Calculated properties

K on the Ga site in wurtzite GaN (charge +1, spin 3/2, about Cs symmetry, nucleus: Ga with 4 N at 1.93 to 1.95 Å, 1.95 Å from the atom with the most spin) was studied in PBEsol on HSE06 geometries (remark: a state with opposed spins is lower; the ground state is unsure; the isotropic part lacks core polarization), where its isotropic hyperfine parameter a(⁶⁹Ga) equals -23.7 MHz and its axial hyperfine coupling constant b of ⁶⁹Ga (with A∥ = a + 2b) equals -0.47 MHz.

Within HSE06 hybrid DFT, Os on the Ga site in beta-Ga₂O₃ (charge +2, spin 3/2, on the Ga site with 6 O at a mean 2.00 Å, about Cs symmetry, nucleus: Ga with 4 O at 1.81 to 1.93 Å, 3.47 Å from the atom with the most spin, mean of 2 alike) (remark: the isotropic part lacks core polarization) is found to have an isotropic hyperfine parameter a(⁶⁹Ga) of 7.31 MHz and an axial hyperfine coupling constant b of ⁶⁹Ga (with A∥ = a + 2b) of 0.95 MHz.